DFT results

## A15 Nb3Ir
revTPSS results
density of states within about 0.4 eV of the Fermi level: 0.763 states/eV per atom

## monoclinic TaGa (No. 11)
HSE06 results
density of states within about 0.4 eV of the Fermi level: 0.200 states/eV per atom

## FeSi (R-3m)
WC results
density of states within about 0.4 eV of the Fermi level: 0.513 states/eV per atom

## tetragonal Co2ZrGe2 (No. 139)
AM05 results
density of states within about 0.4 eV of the Fermi level: 0.746 states/eV per atom

## monoclinic Ca4TeSI2 (No. 10)
optPBE-vdW results
density of states within about 0.4 eV of the Fermi level: 0.511 states/eV per atom

## trigonal Sn3WS6Se2 (No. 156)
r2SCAN+rVV10 results
density of states within about 0.4 eV of the Fermi level: 0.173 states/eV per atom

## monoclinic Sn5Ge4C3 (No. 8)
HSEsol results
remark: doubtful
density of states within about 0.4 eV of the Fermi level: 0.227 states/eV per atom

## tetragonal Sc2TiZnN (No. 123)
LDA results
density of states within about 0.4 eV of the Fermi level: 0.580 states/eV per atom

## Hf4IrAu (P4/mmm)
PBEsol results
density of states within about 0.4 eV of the Fermi level: 0.591 states/eV per atom

## rhombohedral Cu4Ni2Sn3Sb3 (No. 155), +3% biaxial strain in (11-20), no Poisson relaxation
r2SCAN+SOC results
density of states within about 0.4 eV of the Fermi level: 0.414 states/eV per atom

## tetragonal Zr3Sc3Ru2Pd4 (No. 139)
WC results
density of states within about 0.4 eV of the Fermi level: 0.682 states/eV per atom

## triclinic Zr4Ta (No. 2)
PBEsol results
density of states within about 0.4 eV of the Fermi level: 1.567 states/eV per atom
highest zone-centre vibration of the computed cell: 168.1 cm⁻¹

## Co4Pt (I4/m)
r2SCAN results
density of states within about 0.4 eV of the Fermi level: 0.889 states/eV per atom
spin polarisation near the Fermi level: -72.31 %
largest spin moment on one atom: 2.025 μB

## orthorhombic Ta3W6NbMo2 (No. 71)
WC results
density of states within about 0.4 eV of the Fermi level: 0.493 states/eV per atom

## tetragonal Co2NbV (No. 123)
HSE06 results
density of states within about 0.4 eV of the Fermi level: 0.844 states/eV per atom
highest zone-centre vibration of the computed cell: 309.3 cm⁻¹
energy of mixing from CoV and CoNb in the P4/mmm structure: 14.53 meV/atom

## cubic Ni3PtSi8 (No. 221)
vdW-DF-cx results
density of states within about 0.4 eV of the Fermi level: 0.286 states/eV per atom
energy of mixing from NiSi2 and PtSi2 in the Fm-3m structure: 16.28 meV/atom

## monoclinic MgSnPbAs2 (No. 8)
r2SCAN results
density of states within about 0.4 eV of the Fermi level: 0.217 states/eV per atom
highest zone-centre vibration of the computed cell: 204.5 cm⁻¹
energy of mixing from MgSn2As2 and MgPb2As2 in the R-3m structure: 3.484 meV/atom

## Ta2CSe2 (C2/m)
HSE06+D3(BJ) results
density of states within about 0.4 eV of the Fermi level: 0.165 states/eV per atom

## LiCa3Ru2Ga6 (R3m)
HSE06 results
density of states within about 0.4 eV of the Fermi level: 0.442 states/eV per atom
energy of mixing from Ca2RuGa3 and Li2RuGa3 in the R-3m structure: 13.23 meV/atom

## trigonal CrTiAs2 (No. 164), lattice fixed to that of CrHfAs2
r2SCAN+rVV10 results
density of states within about 0.4 eV of the Fermi level: 0.596 states/eV per atom
largest spin moment on one atom: 3.226 μB

## orthorhombic SrZn2GeSi (No. 42)
HSE06 results
density of states within about 0.4 eV of the Fermi level: 0.156 states/eV per atom

## CsTaF3 (Pm-3m), on the lattice of CsVF3
PBEsol+D3(BJ)-ATM results
remark: doubtful: a missing or small moment may come from starting with too little spin, or none
density of states within about 0.4 eV of the Fermi level: 0.767 states/eV per atom

## MgZnSi (F-43m)
r2SCAN results
density of states within about 0.4 eV of the Fermi level: 0.080 states/eV per atom
highest zone-centre vibration of the computed cell: 330.4 cm⁻¹

## orthorhombic LaAuGa (No. 44)
PBEsol results
density of states within about 0.4 eV of the Fermi level: 0.547 states/eV per atom
shear modulus (Hill average): 35.92 GPa
Young's modulus (Hill average): 94.19 GPa
highest zone-centre vibration of the computed cell: 183.5 cm⁻¹
Drude plasma energy (mean over directions): 3.107 eV
resistivity times mean free path, ρλ (mean over directions): 23.57 10⁻¹⁶ Ω m²

## monoclinic Sr4Au (No. 10)
r2SCAN results
density of states within about 0.4 eV of the Fermi level: 0.961 states/eV per atom
highest zone-centre vibration of the computed cell: 118.1 cm⁻¹

## orthorhombic Mn2C (No. 58)
r2SCAN+rVV10 results
density of states within about 0.4 eV of the Fermi level: 0.435 states/eV per atom
spin polarisation near the Fermi level: -15.57 %
largest spin moment on one atom: 2.642 μB

## orthorhombic Ba4Pd2CuAuP4 (No. 44)
LDA results
density of states within about 0.4 eV of the Fermi level: 0.341 states/eV per atom

## tetragonal Zr3TiTa4Si4 (No. 107)
PBEsol results
density of states within about 0.4 eV of the Fermi level: 0.455 states/eV per atom
highest zone-centre vibration of the computed cell: 372.3 cm⁻¹
energy of mixing from ZrTaSi and TiTaSi in the P4/nmm structure: 11.87 meV/atom

## ZnSi (Pnma), on the lattice of MgSi
vdW-DF-cx results
density of states within about 0.4 eV of the Fermi level: 0.302 states/eV per atom

## trigonal V3Mo3Al2C4 (No. 164), lattice fixed to that of Ta3Mo3Al2C4
SOGGA results
density of states within about 0.4 eV of the Fermi level: 0.741 states/eV per atom

## tetragonal Nb2Mn (No. 140)
r2SCAN+rVV10 results
density of states within about 0.4 eV of the Fermi level: 1.032 states/eV per atom
spin polarisation near the Fermi level: -8.18 %
largest spin moment on one atom: 2.205 μB

## ZrTi3Co4Si4 (I4mm)
LDA results
density of states within about 0.4 eV of the Fermi level: 0.764 states/eV per atom